We ran r²SCAN ΔSCF on r²SCAN+rVV10 geometries on an Al atom (in C2H6Al; bonded to 2 C, and to Al of the surface) of the adsorbed product of the step AlMe3 → AlMe2* + Me* on clean (111) surface of aluminum (coverage = 0.91/nm2) (remark: its lab check passed, but had no case like this; the product may have lower forms) and found that its Al 2p3/2 core-level binding energy relative to E_F (calibrated against one experimental peak) is 72.51 eV, its Al 2p3/2 relative binding energy (substrate line set to zero) is -0.14 eV, its initial-state Al 2p3/2 chemical shift referenced to the substrate signal is -0.53 eV and its final-state (screening) contribution to the Al 2p3/2 binding energy shift from the substrate line is 0.39 eV.

When a surface Al atom (bonded to 3 O, and to Cl of the adsorbate; 0.3 Å above the adsorbate-free surface's top heavy atom) beside intact adsorbed WOCl4 on bare alpha-Al2O3 (0001) (coverage = 0.73/nm2) is calculated with HSE06 ΔSCF on r²SCAN+rVV10 geometries (remark: its lab check passed, but had no case like this; partly dissociated, with a bond stretched by over 18%; its calibration, in a metal, may not carry over; at best metastable, as a reacted form is lower; a bond of the surface opens), the BE(Al 2p3/2) relative to E_vac of the surface prior to adsorption (single-line experimental calibration) is 78.83 eV.

When a surface Al atom (bonded to 3 N, and to F of the adsorbate; 0.1 Å above the adsorbate-free surface's top heavy atom) beside reacted hexafluoroacetylacetone (enol) (split into C5H2F5O2 (on Al and N) and F (on Al)) on pristine AlN(10-10) (coverage = 1.08/nm2) is calculated with HSE06 ΔSCF on r²SCAN+rVV10 geometries (remark: its lab check passed, but had no case like this; its calibration, in a metal, may not carry over; other products may be lower), the BE(Al 2p3/2) relative to E_vac of the surface prior to adsorption (single-line experimental calibration) is 77.35 eV.